Crystal & Space group & Method & Harmonic mean of the directional hole effective masses [m0] & G_Hill [GPa] & Young's modulus E in the Hill approximation [GPa] & Stiffness matrix element C11 [GPa] & Stiffness matrix element C12 [GPa] & Stiffness matrix element C13 [GPa] \\
\hline
CaS2Sr & I4_1/amd & DFT-PBEsol & 0.484 & 37.42 & 92.10 & 128.8 & 19.88 & 20.87 \\